Computed values

According to r²SCAN, the (001) surface of Sr6Ga2O8(NH2)F (space group C2) has a surface energy of 0.87 J m-2.
According to r²SCAN, the (301) face of Co2Ni2Pt5 (space group P4/mmm) (remark: on (301), next to Ni and Pt) has a r²SCAN co-adsorption energy of adjacent H2O fragments of -0.68 eV.
At the r2SCAN+rVV10 level, Ni2InSi2 (space group I4/mmm) shows an atomic volume of 14.6 Å3/atom.
At the r²SCAN level, the (101) face of Pt2Zn (space group I4/mmm) shows an electron work function of 4.89 eV.
According to r²SCAN, the (11-20) face of Ni2Ga2Ge (space group P-3m1) (spin-unpolarized) has an electron work function of 4.69 eV.
According to r²SCAN, AlSi4C4N (space group Cmc21) has a total magnetic moment per atom of 0.00 Bohr magnetons per atom.
At the r²SCAN level, YPt8Cu4 (space group I4/mmm) shows a bulk modulus B of 206 GPa.
According to r2SCAN+U+rVV10, CuCrO4 (space group P-1) has a modulus of elasticity in shear of 33 GPa and an elastic modulus of 86 GPa.